crystal, system, method, remark, binding energy E_b of the carbon 1s level with respect to the vacuum level of the surface without adsorbates (calibrated to one measured line) [eV]
"SiO2 (amorphous, dried, strained and exposed Si, free OH: 1.4/nm²)", "C atom (bonded to 3 H and N; one of 4 alike) of intact adsorbed SiMe2(NMe2)2, 0.69 nm⁻² coverage", HSE06 ΔSCF on r2SCAN+rVV10 geometries, "its lab check passed, but had no case like this; one small patch, and a learned potential made the glass; the surface is metastable, as it has a lower form", 291.90